crystal & space group & system & theory & remark & calculated band gap [eV] & experiment \\
\hline
Al5InAsSb5 & Cm & - & r²SCAN & - & 0.96 & - \\
BrCuLuN & P3m1 & - & revPBE & - & 1.57 & - \\
N2TaTi & P-6 & - & PBE+rVV10L & - & 0.00 & - \\
TiO2 & P42/mnm & on the lattice of SnO2 & GW (G₀W₀@PBE) & - & 2.55 & unstrained TiO2 (rutile, P42/mnm): band gap 3.0 eV (direct) \\
BiSSbTe2 & Pm & +1.5% equibiaxial strain in (001) & GGA-PBEsol & doubtful: the gap is so narrow that the bands may be crossed or inverted & 0.08 & - \\
tin disulfide & I-42d & -4.5% biaxial (100) strain at constant perpendicular cell length & PBE+D3+SOC & - & 1.61 & unstrained SnS2 (berndtite, P-3m1): band gap 2.1 eV \\
PtSe4Zr & P2/c & - & HSE06@PBE & - & 0.84 & - \\
MoS3TeW & P3m1 & - & PBE+D3(BJ) & - & 0.23 & - \\
ordered Hf0.25Zr0.75S2 & Cmmm & - & r²SCAN & doubtful: the gap is so narrow that the bands may be crossed or inverted & 0.02 & - \\
Cl12Cs4LiNaSb2 & I4/mmm & ε_[001] = -2%, uniaxial & HSE06@PBE & - & 1.75 & - \\
GeN4O2Si2Ti & P1 & - & HSE & - & 4.05 & - \\
hexagonal lanthana & - & - & GGA-PBE & - & 3.84 & band gap 5.4 eV \\
tungsten difluoride dioxide & Pmc21 & - & rev-vdW-DF2 & - & 2.12 & - \\
WMoO6 & P4mm & at 1.5 GPa & DFT-LDA & doubtful: the gap is so narrow that the bands may be crossed or inverted & 0.13 & - \\
PtNiGeSi & Pm & at 5 GPa & WC & - & 0.00 & - \\
ordered Ge1.5Si1.5N4 & P3 & +1% equibiaxial strain in (11-20) & GGA-PBEsol & - & 3.13 & - \\